WTi2SiC4 [P3m1, trigonal], W-site Mo (Mo_W), 1-in-4 replacement
functional: optB86b-vdW
remark: doubtful: it includes the strain energy of another functional's geometry
energy of substitution: -0.16 eV

ordered BaMg0.75Zn0.25 [P4/mmm, tetragonal], Zn-site In (In_Zn), 1-in-4 replacement
functional: r2SCAN+SOC
remark: doubtful: it includes the strain energy of another functional's geometry
energy of substitution: -0.81 eV

In5GaN6 [R3, rhombohedral], N-site C (C_N) (site 4 of 4), 1-in-12 replacement
functional: DFT-PBEsol
energy of substitution: 3.20 eV

ordered Hf0.25Zr0.75O2 [I-42m, tetragonal], Zr-site Ta (Ta_Zr) (site 2 of 2), 1-in-12 replacement
functional: DFT-r2SCAN
energy of substitution: 3.48 eV

CsSiP2O7F [P21], Ge substituting for P (site 2 of 2), 1 in 8
functional: DFT-PBEsol
energy of substitution: 4.87 eV

chalcopyrite ZnSnAs2, Sn-site Pb (Pb_Sn), 1-in-8 replacement
functional: PET-MAD-S 1.6 (machine-learned potential)
energy of substitution: 0.57 eV

rhombohedral double perovskite Ba2BiTaO6, Ta-site Ru (Ru_Ta), 1-in-4 replacement
functional: DFT (LDA)
remark: doubtful: it includes the strain energy of another functional's geometry
energy of substitution: 7.56 eV

Cu2ZnSnSe4 [I-42m, tetragonal], Sn-site Na (Na_Sn), 1-in-4 replacement
functional: DFT-r2SCAN
energy of substitution: 0.55 eV

NiAl2O4 [I41/amd], Ta substituting for Ni, 1 in 4
functional: DFT (LDA)
remark: doubtful: it includes the strain energy of another functional's geometry
energy of substitution: -2.26 eV

Pd12In3Sn [P4/mmm, tetragonal], In-site Hg (Hg_In) (site 1 of 2), 1-in-6 replacement
functional: SG4
energy of substitution: 1.30 eV

BaSi2 [P6/mmm, hexagonal], Ba-site Eu (Eu_Ba), 1-in-12 replacement
functional: SevenNet-0 (machine-learned potential)
energy of substitution: -0.11 eV

Ag2Cu3 [P4/nmm, tetragonal], Ag-site Cd (Cd_Ag) (13-fold site), 1-in-16 replacement
functional: DFT-PBEsol
energy of substitution: -0.25 eV